{"formula": "tin sesquisulfide", "sg": "P21/m", "xc": "r2SCAN+rVV10", "highest phonon frequency [cm-1]": 327, "highest longitudinal phonon frequency at gamma [cm-1]": 326, "mean phonon frequency [cm-1]": 177, "Debye temperature of the mean phonon frequency [K]": 339, "widest phonon gap [cm-1]": 0, "zero point energy [meV/atom]": 32.8}
{"formula": "Cl6Pb2Pd", "sg": "P21/c", "xc": "r2SCAN+rVV10", "highest phonon frequency [cm-1]": 332, "highest longitudinal phonon frequency at gamma [cm-1]": 332, "mean phonon frequency [cm-1]": 140, "Debye temperature of the mean phonon frequency [K]": 268, "widest phonon gap [cm-1]": 23, "zero point energy [meV/atom]": 26.0}
{"formula": "Ag3NbTe2S2", "sg": "Cmm2", "xc": "r2SCAN+rVV10", "highest phonon frequency [cm-1]": 400, "highest longitudinal phonon frequency at gamma [cm-1]": 399, "mean phonon frequency [cm-1]": 154, "Debye temperature of the mean phonon frequency [K]": 296, "widest phonon gap [cm-1]": 117, "zero point energy [meV/atom]": 28.7}
{"formula": "hexagonal perovskite Ba5Nb4O15", "xc": "DFT (r2SCAN)", "highest phonon frequency [cm-1]": 855, "highest longitudinal phonon frequency at gamma [cm-1]": 855, "mean phonon frequency [cm-1]": 309, "Debye temperature of the mean phonon frequency [K]": 593, "widest phonon gap [cm-1]": 39, "zero point energy [meV/atom]": 57.5}